Calculated properties

orthorhombic dicalcium stannide
functional: r2SCAN meta-GGA
net magnetization: 0.00 μB per atom

CoCu [R-3m]
functional: r2SCAN meta-GGA
remark: the magnetic order is undecided
net magnetization: 0.00 μB per atom

antiperovskite La3AlN [Pm-3m]
functional: DFT (PBEsol)
net magnetization: 0.00 μB per atom

YIn(AsO4)2 [I-4m2]
functional: r2SCAN meta-GGA
net magnetization: 0.00 μB per atom

Be<sub>7</sub>ZnSn<sub>8</sub>Sb<sub>16</sub> [I-4, No. 82]
functional: HSEsol
net magnetization: 0.00 μB per atom

GaAlO<sub>3</sub> [Pna2<sub>1</sub>, No. 33]
functional: HSE06 hybrid DFT
net magnetization: 0.00 μB per atom

Nb<sub>5</sub>W<sub>3</sub> [P4/mmm, No. 123]
functional: r2SCAN meta-GGA
net magnetization: 0.00 μB per atom

Ta3Zn3N [Fd-3m]
functional: r2SCAN meta-GGA
net magnetization: 0.00 μB per atom

Co5Ni2 [C2/m]
functional: r2SCAN meta-GGA
net magnetization: 1.51 μB per atom

Rb<sub>3</sub>SrNb<sub>4</sub>(PO<sub>4</sub>)<sub>8</sub> [Cm, No. 8]
functional: HSE06 hybrid DFT
remark: the magnetic order is undecided
net magnetization: 0.02 μB per atom

Fe<sub>31</sub>Ge [Fm-3m, No. 225]
functional: r2SCAN meta-GGA
net magnetization: 2.52 μB per atom

Ba<sub>2</sub>SrV<sub>2</sub>O<sub>8</sub> [R-3m, No. 166]
functional: r2SCAN meta-GGA
net magnetization: 0.00 μB per atom